Calculated properties

1. isolated copper adatom on the (0001) surface of ruthenium subjected to 3% tensile biaxial strain: transition-state theory on PBEsol with r²SCAN+rVV10's prefactor (remark: not checked against measurements) hop frequency per pathway in the easiest direction at 25 °C 5e+09 s⁻¹, hop frequency per pathway in the easiest direction at 100 °C 1.7e+10 s⁻¹, hop frequency per pathway in the easiest direction at 250 °C 7.2e+10 s⁻¹
2. a single N adatom on graphene: transition-state theory on PBEsol (remark: the same calculation in r2SCAN+rVV10 missed its lab check on barriers; the prefactor is assumed, and may be tenfold off) hop frequency per pathway in the easiest direction at 25 °C 1.1e-05 s⁻¹, hop frequency per pathway in the easiest direction at 100 °C 0.051 s⁻¹, hop frequency per pathway in the easiest direction at 250 °C 840 s⁻¹, hop frequency per pathway in the easiest direction at 400 °C 190000 s⁻¹
3. a single Pt adatom on bare θ-TaN(0001), ending in Ta: transition-state theory on rev-vdW-DF2 (remark: the same calculation in r2SCAN+rVV10 missed its lab check on barriers) hop frequency per pathway in the easiest direction at 25 °C 960 s⁻¹, hop frequency per pathway in the easiest direction at 100 °C 72000 s⁻¹, hop frequency per pathway in the easiest direction at 250 °C 9.9e+06 s⁻¹, hop frequency per pathway in the easiest direction at 400 °C 1.5e+08 s⁻¹
4. single Co adatom on bare CoSi2(111), ending in a Si-Co-Si trilayer: transition-state theory on rev-vdW-DF2 with r²SCAN+rVV10's prefactor (remark: the same calculation in r2SCAN+rVV10 missed its lab check on barriers) hop frequency per pathway in the easiest direction at 25 °C 6.2e-19 s⁻¹, hop frequency per pathway in the easiest direction at 100 °C 1.1e-12 s⁻¹, hop frequency per pathway in the easiest direction at 250 °C 1.6e-05 s⁻¹, hop frequency per pathway in the easiest direction at 400 °C 0.15 s⁻¹
5. single Cu adatom on Cu(100) with 25% of the surface-layer atoms replaced by Sb: transition-state theory on r²SCAN+rVV10 (remark: not checked against measurements; the adatom is metastable, as it's lower once it enters or rearranges the surface; the added element's arrangement is assumed) hop frequency per pathway in the easiest direction at 25 °C 380000 s⁻¹, hop frequency per pathway in the easiest direction at 100 °C 9.7e+06 s⁻¹, hop frequency per pathway in the easiest direction at 250 °C 3.9e+08 s⁻¹, hop frequency per pathway in the easiest direction at 400 °C 3e+09 s⁻¹
6. a single W adatom on Pd(111): transition-state theory on RPBE with PBEsol's prefactor (remark: the same calculation in r2SCAN+rVV10 missed its lab check on barriers; the program warned about an electronic state; the slab's magnetism may be an artefact) hop frequency per pathway in the easiest direction at 25 °C 4.5e+10 s⁻¹, hop frequency per pathway in the easiest direction at 100 °C 1e+11 s⁻¹
7. N adatom on Ti(0001): transition-state theory on r²SCAN+rVV10 with PBEsol's prefactor (remark: this method missed its lab check on barriers) hop frequency per pathway in the easiest direction at 25 °C 220000 s⁻¹, hop frequency per pathway in the easiest direction at 100 °C 7.6e+06 s⁻¹, hop frequency per pathway in the easiest direction at 250 °C 4.2e+08 s⁻¹, hop frequency per pathway in the easiest direction at 400 °C 4e+09 s⁻¹
8. a single Rh adatom on two layers of pseudomorphic Co on Rh(111): transition-state theory on PBEsol (remark: not checked against measurements; it's partly embedded in the top layer; the added element's arrangement is assumed; the prefactor is assumed, and may be tenfold off) hop frequency per pathway in the easiest direction at 25 °C 160000 s⁻¹, hop frequency per pathway in the easiest direction at 100 °C 6.7e+06 s⁻¹, hop frequency per pathway in the easiest direction at 250 °C 5.2e+08 s⁻¹, hop frequency per pathway in the easiest direction at 400 °C 6.1e+09 s⁻¹
9. one Pd adatom on unpassivated Si(100) with buckled Si–Si dimers in a p(2×2) arrangement: transition-state theory on HSE06//r²SCAN+rVV10 with r²SCAN+rVV10's prefactor (remark: the same calculation in r2SCAN+rVV10 missed its lab check on barriers) hop frequency per pathway in the easiest direction at 25 °C 200000 s⁻¹, hop frequency per pathway in the easiest direction at 100 °C 5e+06 s⁻¹, hop frequency per pathway in the easiest direction at 250 °C 1.9e+08 s⁻¹, hop frequency per pathway in the easiest direction at 400 °C 1.5e+09 s⁻¹
10. isolated Ru adatom on Mo(110) with 25% Ni in the top layer: transition-state theory on PBEsol with r²SCAN+rVV10's prefactor (remark: not checked against measurements; the added element's arrangement is assumed) hop frequency per pathway in the easiest direction at 25 °C 0.036 s⁻¹, hop frequency per pathway in the easiest direction at 100 °C 21 s⁻¹, hop frequency per pathway in the easiest direction at 250 °C 31000 s⁻¹, hop frequency per pathway in the easiest direction at 400 °C 1.8e+06 s⁻¹
11. single Cu atom adsorbed on a pseudomorphic Ti bilayer on Ta(110): transition-state theory on RPBE with PBEsol's prefactor (remark: not checked against measurements; the added element's arrangement is assumed) hop frequency per pathway in the easiest direction at 25 °C 1e+09 s⁻¹, hop frequency per pathway in the easiest direction at 100 °C 4.6e+09 s⁻¹, hop frequency per pathway in the easiest direction at 250 °C 2.6e+10 s⁻¹, hop frequency per pathway in the easiest direction at 400 °C 6.6e+10 s⁻¹
12. single Cu atom adsorbed on clean GaAs(110): transition-state theory on r²SCAN+rVV10 (remark: this method missed its lab check on barriers; the adatom is metastable, as it's lower once it enters or rearranges the surface) hop frequency per pathway in the easiest direction at 25 °C 1.9e+10 s⁻¹, hop frequency per pathway in the easiest direction at 100 °C 4.9e+10 s⁻¹